First-principles data

Sc2O3 (space group C2/m), +1.2% shear strain between [001] and [010] by PET-OMAD-S (machine-learned potential) → energy relative to the unstrained cell 0.361 meV/atom, shear stress 0.814 GPa
LaYTa$_{2}$O$_{8}$ (space group C2), (001) plane strained biaxially by -1% by PBEsol → energy relative to the unstrained cell 2.012 meV/atom, mean in-plane stress, positive in tension -2.364 GPa